compound, space group, system, theory, remark, enthalpy of formation [eV/atom], experimental value
ε-NbN, -, relaxed from P63/mmc, PBE, -, -0.98, NbN (phase not stated): formation enthalpy -59 kcal/mol (298 K)
TiMoN, "I-4m2, no. 119", -, PBEsol, doubtful: it includes the strain energy of another functional's geometry, -0.96, -
NiAs-type BaO, "P63/mmc, no. 194", -, PBEsol, -, -2.64, BaO (Fm-3m): formation enthalpy -558 kJ/mol (298 K)
GaBP2, "P3m1, no. 156", -, WC, -, -0.12, -